Computed values

## NaCuO (I4/mmm)
r2SCAN results
mean Bader effective charge QB of Na: 0.86 e
mean Bader effective charge QB of Cu: 0.41 e
mean Bader effective charge QB of O: -1.27 e

## Br8 Ce2 Li1 Na1 (P2/m, no. 10)
r2SCAN+U results
b-axis electron effective mass: 9.7 m_0